compound  space group  system  theory  result
FeCo4  I4/m, no. 87  (110) facet, film 8.8 angstroms in thickness  PBEsol+DMFT  largest lasting magnetic moment of any d shell in the paramagnetic regime 1.931 Bohr magnetons; largest unscreened (instantaneous) d-shell local moment 2.422 Bohr magnetons
Mg4Sn3  Immm, no. 71  (100) facet, film 4.9 angstroms in thickness  hybrid DFT (HSE06)  electron work function 3.92 eV
perovskite samarium scandium oxide  -  (100) facet, film 8.6 angstroms in thickness  DFT (PBEsol)  largest local spin magnetic moment μ_spin 4.976 Bohr magnetons
SrLa3Al8  Cm, no. 8  La_i⁰, 36-atom supercell, referenced to the pure elements  DFT (r2SCAN)  formation energy E_f 5.32 eV